Calculated properties

crystal	space group	theory	result
CdGaCl5	No. 82	r²SCAN+rVV10	calculated bandgap 3.4 eV
Hf2SnN MAX phase	No. 194	r2SCAN	V/N 17 Å³/atom
CaTc2P2	No. 139	PBEsol	calculated bandgap 0.0 eV
BaPtSi	No. 194	r2SCAN	E_form -0.9 eV per atom
Nb4Re3Ge	Im-3m	r2SCAN	V/N 16 Å³/atom
RhSbAs	P21/c	r²SCAN+rVV10	principal EFG component V_zz at As -13.69 10²¹ V/m²; As quadrupolar asymmetry parameter η_Q 0.74; ν_NQR(⁷⁵As) 55.96 MHz; arsenic-75 nuclear quadrupole coupling 102.96 MHz
Bi2ScO4Cl	P4/mmm	HSE06	calculated min. direct gap 2.86 eV
NaIrS2	Fd-3m	r²SCAN+rVV10	V/N 17 Å³/atom
ScMgGe	No. 62	r2SCAN	calculated bandgap 0.0 eV
CrCl2	No. 58	r²SCANh	band gap calculated with the r2SCANh hybrid functional 2.68 eV; E_g,dir − E_g (r2SCANh) 0.03 eV
GeAs2S	No. 31	r²SCAN+rVV10	electron band mass 0.28 m_e
ZnGeTe5	No. 82	r2SCAN	optical dielectric constant calculated with r2SCAN 14.57